First-principles data

Compound; Symmetry; Case; Theory; Remark; Result
rutile titanium dioxide; -; Al diffusing interstitially, triply positive; HSE06 hybrid DFT; this method missed its lab check; migration barrier along [0 0 1] 0.32 eV
LiTaO3; R3c; Ru migration by the interstitial mechanism, rhombohedral, charge +2; r2SCAN meta-GGA; -; migration barrier for 3D diffusion 3.11 eV
rhombohedral yttrium oxyfluoride; -; N diffusing interstitially, triply negative; r2SCAN meta-GGA; "In r2SCAN a form with the displaced host atom further from the guest, or the host further rearranged, lies up to 0.5 eV below the lowest compact form; In r2SCAN the search met a form with two or more host atoms on other elements' sites, 1.3 eV under the path's top; this method missed its lab check"; (0 0 1) in-plane migration barrier 2.26 eV
Hf7O16Zr; P1; V_O migration, ion charge: -2, path: the easiest; HSE06 on a learned potential's paths; -; migration barrier Em 0.64 eV